DFT results

With r2SCAN+rVV10, we obtain for CeRb$_3$Sb$_2$Te$_6$ [C2/m, No. 12] an electron effective mass m$_e$* along the b direction of 2.9 m₀ and an electron effective mass along the a axis of 3.0 m₀.